cubic BAs, C_i center, charge +1, 1 unpaired electron, no free-carrier scattering, 1e20 defects/cm³
functional: HSE06 (partly with r2SCAN force constants) + T-matrix and Boltzmann transport
remark: the same calculation in r2SCAN missed its lab check on dopants that give free carriers; leaves out scattering by the defect's spin or reorientation; from a small supercell, whose images affect the defect strongly
mean defect-induced phonon scattering rate at 1.5 THz: 0.74 ns⁻¹
mean defect-induced phonon scattering rate at 2 THz: 3.0 ns⁻¹
mean defect-induced phonon scattering rate at 3 THz: 39 ns⁻¹
mean defect-induced phonon scattering rate at 4 THz: 96 ns⁻¹
mean defect-induced phonon scattering rate at 6 THz: 48 ns⁻¹
mean defect-induced phonon scattering rate at 8 THz: 32 ns⁻¹

indium zinc oxide (amorphous, 1 In per 2 Zn), In atom (neighbours O at 2.14, 2.17, 2.25, 2.27 and 2.64 Å; nearest metal Zn at 2.84 Å; 1.81 Å from the defect) with the most spin in its sphere at an O vacancy (charge +1; the missing O was bonded to 2 In and 1 Zn; nearest metals Zn at 1.7 Å, In at 1.8 Å, In at 2.3 Å, In at 3.3 Å and Zn at 3.6 Å)
functional: LAK on r2SCAN geometries
remark: a learned potential made the glass; this form is never the stable one in HSE06
s-projected atomic spin population (PAW sphere): 0.075 electrons
α minus β p-electron population in the atom's PAW sphere: 0.073 electrons
d component of the site-projected spin magnetisation (PAW sphere): 0.006 electrons